Simulation summary

Task: estimate the r²SCAN+rVV10 result for CsCaInBr6 in P312.
Answer: energy spacing of the two uppermost valence bands 0.00 eV

Q: What does r²SCAN+rVV10 give for Cs4US5 in I4?
A: The energy spacing of the two uppermost valence bands is 0.48 eV.

Q: What does r²SCAN+rVV10 give for Ag2InAlSe4 in I-4?
A: The energy spacing of the two uppermost valence bands is 0.11 eV.

Task: estimate the r²SCAN+rVV10 result for Rb2Pb2USe6 in C2/m.
Answer: energy spacing of the two uppermost valence bands 0.34 eV

Q: What does DFT (r2SCAN) give for Ru2Ge3 in Pbcn?
A: The energy spacing of the two uppermost valence bands is 0.42 eV.

Q: What does DFT (r2SCAN) give for RbNaNiAs2 in Cmcm?
A: The energy spacing of the two uppermost valence bands is 0.65 eV.

Task: estimate the r²SCAN+rVV10 result for Rb2KTaSe4 in I-42m.
Answer: energy spacing of the two uppermost valence bands 0.00 eV

Q: What does DFT (r2SCAN) give for PbFCl-type yttrium sulfofluoride?
A: The energy spacing of the two uppermost valence bands is 0.00 eV.

Task: estimate the r²SCAN+rVV10 result for Cs2GeH4 in P2_1/m.
Answer: energy spacing of the two uppermost valence bands 0.00 eV

Q: What does r²SCAN+rVV10 give for K3PmBi2Se6 in C2/m?
A: The energy spacing of the two uppermost valence bands is 0.14 eV.

Task: estimate the r²SCAN+rVV10 result for Sn2(SO4)F2·H2O in P2_1/c.
Answer: energy spacing of the two uppermost valence bands 0.00 eV

Task: estimate the r²SCAN+rVV10 result for CsAuPo in Pmma.
Answer: energy spacing of the two uppermost valence bands 0.26 eV

Q: What does DFT (r2SCAN) give for RhSbSe in P2_13?
A: The energy spacing of the two uppermost valence bands is 0.25 eV.

Q: What does r²SCAN+rVV10 give for CH3ClN4O4 in P21/c?
A: The energy spacing of the two uppermost valence bands is 0.00 eV.

Task: estimate the r²SCAN+rVV10 result for CsLiYBr5 in C2/c.
Answer: energy spacing of the two uppermost valence bands 0.00 eV

Task: estimate the r²SCAN+rVV10 result for C16H13N3O4S2 in P-1.
Answer: energy spacing of the two uppermost valence bands 0.11 eV